Simulation summary

compound & system & method & remark & 12 eV total electron ionisation (EI) cross-section [Å²] & 15 eV total electron ionisation (EI) cross-section [Å²] & 20 eV total electron ionisation (EI) cross-section [Å²] & 30 eV total electron ionisation (EI) cross-section [Å²] & 50 eV total electron ionisation (EI) cross-section [Å²] & 70 eV total electron ionisation (EI) cross-section [Å²] \\
\hline
gaseous GeMe3Br & name: bromotrimethylgermane & binary-encounter-Bethe (BEB) theory on G0W0 levels//ωB97X-D3(BJ) & not checked against measurements & 0.843 & 2.97 & 7.35 & 13.1 & 17.2 & 17.6 \\
gaseous TaF5(SMe2) & name: (dimethyl sulfide)pentafluorotantalum & binary-encounter-Bethe (BEB) theory on G0W0 levels//ωB97X-D3(BJ) & not checked against measurements & 0.128 & 0.749 & 4.12 & 10.1 & 15.9 & 18.0 \\
gaseous ZrH3(SH) & name: trihydrido(sulfanyl)zirconium & binary-encounter-Bethe (BEB) theory on G0W0 levels//ωB97X-D3(BJ) & not checked against measurements & 0.618 & 2.64 & 5.49 & 8.67 & 10.6 & 10.7 \\
gaseous MeCHO & name: acetaldehyde & binary-encounter-Bethe (BEB) theory on G0W0 levels//ωB97X-D3(BJ) & not checked against measurements & 0.128 & 0.473 & 1.75 & 3.96 & 6.00 & 6.59 \\
gaseous LaCl2(OiPr) & name: dichloro(isopropoxo)lanthanum & binary-encounter-Bethe (BEB) theory on G0W0 levels//ωB97X-D3(BJ) & not checked against measurements & 0.871 & 3.97 & 9.28 & 16.4 & 22.1 & 23.2 \\
gaseous CrOBr3 & name: tribromooxochromium & binary-encounter-Bethe (BEB) theory on G0W0 levels//ωB97X-D3(BJ) & not checked against measurements & 0.563 & 3.10 & 7.27 & 12.4 & 16.3 & 16.9 \\
gaseous PtO2 & name: platinum dioxide & binary-encounter-Bethe (BEB) theory on G0W0 levels//ωB97X-D3(BJ) & not checked against measurements & 0.0564 & 0.675 & 2.32 & 4.84 & 7.16 & 7.90 \\
gaseous WOCl4(thf) & name: tetrachlorooxo(tetrahydrofuran)tungsten & binary-encounter-Bethe (BEB) theory on Hartree-Fock orbitals with an ωB97M-V threshold & not checked against measurements; its ionization threshold is unsure & 0.180 & 2.20 & 8.03 & 17.0 & 25.1 & 27.1 \\
gaseous SbClBr2 & name: dibromochloroantimony & binary-encounter-Bethe (BEB) theory on G0W0 levels//ωB97X-D3(BJ) & not checked against measurements & 0.765 & 3.58 & 7.87 & 13.0 & 16.3 & 16.3 \\
gaseous HfCl3(OiPr) & name: trichloro(isopropoxo)hafnium & binary-encounter-Bethe (BEB) theory on G0W0 levels//ωB97X-D3(BJ) & not checked against measurements & 0.142 & 2.83 & 8.55 & 16.4 & 22.7 & 24.1 \\
gaseous AlCl2(NCO) & name: dichloro(isocyanato)aluminium & binary-encounter-Bethe (BEB) theory on G0W0 levels//ωB97X-D3(BJ) & not checked against measurements & 0.0302 & 1.25 & 4.29 & 8.70 & 12.4 & 13.3 \\